DFT results

compound & system & theory & remark & result \\
\hline
thermal AB-cycle ALD of NiSi$_2$ (A = Ni(CH$_2$CHCH$_2$)$_2$, B = SiH$_3$CH$_3$) on Si-terminated NiSi$_2$(111) & doses: 10 Pa for 2 s then 100 Pa for 10 s, with 5 s purges & a mean-field microkinetic model on r2SCAN+rVV10//rev-vdW-DF2 (worse than guessing on published processes) & this model missed its lab check; growth from the precursor alone may be false; the model has no sink for the precursor's carbon, so any that stays limits growth; saturation is unsure, as dense layers rebuild the surface; unlimited, CVD-like growth from an endless supply of gas, off the film's composition, with solid C favoured; the amount may depend on the film's assumed reach & net Ni growth per cycle (300 °C) 17 atoms/nm²; net Si growth per cycle (300 °C) 8.0 atoms/nm² \\
near-interfacial O_i defect in an a-SiO$_2$/a-InGaZnO$_4$ stack & 2.9 Å into the amorphous InGaZnO4 from interface 2, bonded to 2 O + 1 Zn at charge +2, bonded to 1 In + 1 Si + 2 Zn at charge -2 & HSE06 & one site in one model; a metastable level; includes a wider rearrangement of the stack; not converged with the cell's size; an unsure charge correction; its depth differs with its charge; this method missed its lab check & transition level above valence band of amorphous InGaZnO4 (-1/-2) 1.48 eV; transition level below conduction band of amorphous InGaZnO4 (-1/-2) 1.14 eV; transition level above valence band of amorphous SiO2 (-1/-2) 2.65 eV; transition level below conduction band of amorphous SiO2 (-1/-2) 4.82 eV \\
unsupported 5-cation-layer ZrO$_2$ (101) slab cleaved from the tetragonal P42/nmc phase & indexed on a 3.6 × 3.6 × 5.2 Å cell, with 3 H2O taken up on each face per 45 Å² cell & r2SCAN+rVV10 & not checked against measurements & mean cation Bader charge in cation layer 1 (counted from the surface, mean of both faces) 2.68 e; mean cation Bader charge in cation layer 2 (counted from the surface, mean of both faces) 2.69 e; mean cation Bader charge in cation layer 3 (counted from the surface, mean of both faces) 2.69 e \\
β-Si$_3$N$_4$(0001) (6.0 NH$_2$/nm², 6.0 NH/nm²) & O atom (in C12H27HfO3; bonded to C and Hf; accepting an H bond from N; one of 3 alike) of the adsorbed product of the step N-H* + Hf(OtBu)4 → N-Hf(OtBu)3* + tBuOH, coverage 0.67 per nm² & r2SCAN+rVV10 & the product may have lower forms & bond length O-C 1.42 Å; bond length O-Hf 1.98 Å; hydrogen-bond length from H to its acceptor (accepted from N) 1.99 Å; height above the adsorbate-free surface's top heavy atom 2.2 Å \\